Calculated properties

1. tetragonal Ca₄PBiO [I4mm, #107], lattice fixed to that of Ca₄AsBiO: PBEsol calculated Eg^dir 1.189 eV
2. monoclinic ordered InGa₀.₅Al₀.₅O₃ [Cm, #8]: PBE0@PBE calculated Eg^dir 3.908 eV
3. Sc3YGa2N6 [Cm], on the lattice of Sc3YAl2N6: LDA calculated Eg^dir 1.804 eV
4. Sc2InN3 [P-3m1], +1% biaxial strain in the (10-10) plane: HSEsol calculated Eg^dir 2.536 eV